First-principles data

crystal	system	theory	remark	result
OH-terminated amorphous SiO2 (4.1 OH nm⁻²)	reaction Ru(tmm)(CO)3 → Ru(tmm)(CO)2* + CO (Ru(tmm)(CO)3 = tricarbonyl(trimethylenemethane)ruthenium) at a full inhibitor layer of trimethoxy(phenyl)silane (bound by SiPh(OMe)3 + H* → SiC8H11O2* + CH4O; 2.1 per nm²), less one molecule per cell,, supercell area 1.45 nm², p_gas = 10 Pa	transition-state theory on optB88-vdW//r2SCAN+rVV10	not checked against measurements; an unconfirmed saddle; one patch of a glass that a learned potential made; the reference layer relaxed to a lower form; the slab has a lower form; with estimated vibrations	log10 of the net rate per site in s⁻¹, ignoring competing reactions (150 °C) -10.7; log10 of the net rate per site in s⁻¹, ignoring competing reactions (250 °C) -9.0; log10 of the net rate per site in s⁻¹, ignoring competing reactions (350 °C) -7.8
low-density a-InGaZnO4 (ρ = 5.53 g/cm³)	O atom (neighbours Ga at 1.80 Å (which has 4 O), Zn at 1.98 Å (4 O), In at 2.06 Å (3 O); 1.76 Å from the defect) at an O vacancy (charge +1; the missing O was bonded to 3 In and 1 Ga; nearest metals Ga at 2.2 Å, In at 2.3 Å, In at 2.4 Å, In at 2.8 Å and In at 3.0 Å)	r2SCAN meta-GGA	a learned potential made the glass; this form is never the stable one in HSE06	net s spin on the atom (in its PAW sphere) 0.004 electrons; net p spin on the atom (in its PAW sphere) 0.063 electrons